DFT results

## monoclinic zirconium(IV) oxide, complex formed by a substitutional yttrium impurity at the zirconium site and a substitutional carbon impurity at the oxygen site (Y_Zr–C_O), charge +2, at a 3-fold site of O, C1 symmetry, local vibrational mode: the highest of 2, mainly a stretch of O-C
r²SCAN results
remark: its lab check passed, but had no case like this
isotope shift of the harmonic wavenumber (¹³C in place of ¹²C at the defect's C): -25.6 cm-1
isotope shift of the harmonic wavenumber (¹⁸O in place of ¹⁶O at an O 1.37 Å from the defect's C): -20.3 cm-1